{"compound": "ZrMnGe", "space_group": "P-62m, #189", "system": "using the TaMnGe cell parameters", "method": "PBEsol+DMFT", "largest persistent d-electron local moment in the paramagnet [μB]": 1.081, "max. instantaneous d moment [μB]": 2.206, "quasiparticle mass renormalisation": 2.062}
{"compound": "T-phase bismuth iron oxide", "system": "+1.5% uniaxial strain parallel to [100]", "method": "PBEsol+DMFT", "largest persistent d-electron local moment in the paramagnet [μB]": 4.665, "max. instantaneous d moment [μB]": 4.695}
{"compound": "Zr2Mo2CN3", "space_group": "Imm2, #44", "system": "+0.5% uniaxial strain parallel to [010]", "method": "PBEsol+DMFT", "largest persistent d-electron local moment in the paramagnet [μB]": 0.199, "max. instantaneous d moment [μB]": 1.719, "quasiparticle mass renormalisation": 1.177}
{"compound": "FeCo2Zn3", "space_group": "Cmmm, #65", "method": "PBEsol+DMFT", "largest persistent d-electron local moment in the paramagnet [μB]": 2.141, "max. instantaneous d moment [μB]": 2.427}
{"compound": "MnFe2CoNi", "space_group": "Fmm2, #42", "system": "+2% uniaxial strain parallel to [010]", "method": "PBEsol+DMFT", "largest persistent d-electron local moment in the paramagnet [μB]": 1.759, "max. instantaneous d moment [μB]": 2.442}
{"compound": "Rb2MnBr4", "space_group": "I4/mmm", "method": "PBEsol+DMFT", "remark": "not the ground state", "largest persistent d-electron local moment in the paramagnet [μB]": 4.840, "max. instantaneous d moment [μB]": 4.856}
{"compound": "ZrRhAl5", "space_group": "P4/mmm, #123", "system": "biaxially strained by -2.4% in the (100) plane", "method": "PBEsol+DMFT", "largest persistent d-electron local moment in the paramagnet [μB]": 0.014, "max. instantaneous d moment [μB]": 1.062, "quasiparticle mass renormalisation": 1.007}
{"compound": "FeAu", "space_group": "Pm-3m, #221", "method": "PBEsol+DMFT", "remark": "not the ground state", "largest persistent d-electron local moment in the paramagnet [μB]": 2.771, "max. instantaneous d moment [μB]": 2.879}
{"compound": "Mn2PdAuSb2", "space_group": "P-4m2", "method": "PBEsol+DMFT", "largest persistent d-electron local moment in the paramagnet [μB]": 4.010, "max. instantaneous d moment [μB]": 4.085}
{"compound": "NbMn8Co3", "space_group": "P3m1, #156", "method": "PBEsol+DMFT", "largest persistent d-electron local moment in the paramagnet [μB]": 0.588, "max. instantaneous d moment [μB]": 2.086, "quasiparticle mass renormalisation": 1.654}
{"compound": "Mn2B2Ga", "space_group": "Cmmm, #65", "method": "PBEsol+DMFT", "largest persistent d-electron local moment in the paramagnet [μB]": 0.560, "max. instantaneous d moment [μB]": 1.927, "quasiparticle mass renormalisation": 1.707}
{"compound": "MgPt4PdSb", "space_group": "P4/mmm", "system": "+1.5% biaxial strain in the (001) plane, other dimensions held", "method": "PBEsol+DMFT", "largest persistent d-electron local moment in the paramagnet [μB]": 0.015, "max. instantaneous d moment [μB]": 0.661, "quasiparticle mass renormalisation": 1.005}
{"compound": "NiCu4In3", "space_group": "P3m1, #156", "method": "PBEsol+DMFT", "largest persistent d-electron local moment in the paramagnet [μB]": 0.321, "max. instantaneous d moment [μB]": 0.990, "quasiparticle mass renormalisation": 1.550}
{"compound": "MnAg7", "space_group": "I4/mmm, #139", "method": "PBEsol+DMFT", "largest persistent d-electron local moment in the paramagnet [μB]": 3.854, "max. instantaneous d moment [μB]": 3.914}
{"compound": "SrBiFeZrO6", "space_group": "R3, #146", "method": "PBEsol+DMFT", "remark": "not the ground state", "largest persistent d-electron local moment in the paramagnet [μB]": 4.713, "max. instantaneous d moment [μB]": 4.740}
{"compound": "Bi2RuScO6", "space_group": "P4/mmm, #123", "method": "PBEsol+DMFT", "largest persistent d-electron local moment in the paramagnet [μB]": 0.704, "max. instantaneous d moment [μB]": 1.464, "quasiparticle mass renormalisation": 1.892}